Computed values

pristine TiN(100), inhibitor layer of trimethoxy(propyl)silane (bound by Si(nPr)(OMe)3 → SiC5H13O2* + CH3O*), 1.78 nm² surface unit cell by RPBE//r2SCAN+rVV10 (remark: r2SCAN+rVV10 missed its lab check on layers' densities and losses; its electronic state is in doubt) -> differential reaction energy per molecule between coverages of 0 and 0.6 nm⁻² 0.45 eV, differential reaction energy per molecule between coverages of 0.6 and 1.1 nm⁻² 0.76 eV, differential reaction energy per molecule between coverages of 1.1 and 1.7 nm⁻² 1.66 eV, differential reaction energy per molecule between coverages of 1.7 and 2.2 nm⁻² 3.11 eV
two-atom system of uncharged N and Cd in free space, lowest state found, impact parameter b = 0, vs. E$_{cm}$ by scalar-relativistic PBE0 (remark: not checked against measurements) -> closest-approach distance at 1000 eV 0.4403 angstrom, closest-approach distance at 3000 eV 0.2833 angstrom
LuCl$_2$⁻ formation by gas-phase elimination of atomic Cl from LuCl$_3$⁻ by ωB97M-V//ωB97X-D3(BJ) (remark: not checked against measurements) -> ΔE of dissociation at 0 K 4.86 eV
N_O in amorphous In-Ga-Zn-O (In:Ga:Zn = 1:3:2), at the oxygen position bound to gallium at 1.86, 1.87 and 2.19 Å and to indium at 2.30 Å before defect formation by HSE06 (relaxed in HSE06) (remark: a learned potential made the glass; not checked against measurements, and a related check on crystals missed; the RPA puts such levels lower in energy; one site in one model; includes a lasting rearrangement of the glass) -> charge-state transition level (−1/+1) under the CBM 1.06 eV